Simulation summary

Mo12Al3Ir in Fm-3 by SevenNet-0 (machine-learned potential) => polycrystalline longitudinal elastic wave velocity vl 5.984 km s⁻¹, aggregate shear-wave velocity VS 2.891 km s⁻¹, Debye characteristic temperature from elastic data 387.7 K
YVNi4 in F-43m by PET-OMat-S (machine-learned potential) (remark: not the ground state) => polycrystalline longitudinal elastic wave velocity vl 4.949 km s⁻¹, aggregate shear-wave velocity VS 2.312 km s⁻¹, Debye characteristic temperature from elastic data 322.9 K
Pb2SnTiO6 in Fm-3m by MACE-MPA-0+D3(BJ) (machine-learned potential) => polycrystalline longitudinal elastic wave velocity vl 4.987 km s⁻¹, aggregate shear-wave velocity VS 1.983 km s⁻¹, Debye characteristic temperature from elastic data 284.3 K
TaSTe in F-43m, in the HfSTe lattice by PET-OMat-S (machine-learned potential) => polycrystalline longitudinal elastic wave velocity vl 2.401 km s⁻¹, aggregate shear-wave velocity VS 1.218 km s⁻¹, Debye characteristic temperature from elastic data 133.5 K